{"compound": "a-Al2O3 (7.2 OH/nm²)", "system": "C atom (bonded to 3 F and C; one of 2 alike) of intact adsorbed hexafluoroacetylacetone (enol), areal coverage of 0.90 per square nanometer", "method": "r²SCAN on r²SCAN+rVV10 geometries", "remark": "one small patch, and a learned potential made the glass; the surface is metastable, as it has a lower form; less sure, as electrons probably drifted into a level that the hole pulls down", "final-state Bader charge of C, including the core-hole charge [e]": 0.90, "core-hole-induced increase in the adsorbate's Bader electron count (overestimates CT)": 0.14}
{"compound": "amorphous form of InGaZnO4", "system": "O atom (bonded to 2 Ga and 1 Zn; 2.75 Å from the defect) at interstitial H (charge -1; as a hydroxyl; nearest metals Ga at 2.5 Å, Ga at 2.5 Å, Zn at 2.6 Å, Zn at 3.0 Å and In at 3.3 Å)", "method": "LAK on r²SCAN geometries", "remark": "such values missed their lab check; a learned potential made the glass; it may ionize in a larger cell; metals trap two of the electrons, and in HSE06 such forms are almost never as stable as charge +1; includes a lasting rearrangement of the glass", "¹⁷O quadrupolar coupling constant C_Q [MHz]": 5.54}
{"compound": "NiAl", "space_group": "Pm-3m", "system": "W migration by the vacancy mechanism, on Ni's site, paired with a vacancy of Ni", "method": "r2SCAN", "remark": "not checked against measurements", "Eb(solute–vacancy), with Eb > 0 for attraction [eV]": 0.12}
{"compound": "AlN(0001) with 0.75 ML NH2 and 0.25 ML NH3 together capping every top Al atom", "system": "surface Al atom (bonded to 4 N; 1.8 Å below the surface's top heavy atom; one of 12 alike)", "method": "r²SCAN ΔSCF on r²SCAN+rVV10 geometries", "remark": "its lab check passed, but had no case like this; the slab has an unscreened polarization field", "relaxation contribution to the Al 2p3/2 chemical shift with respect to the substrate peak [eV]": 0.18}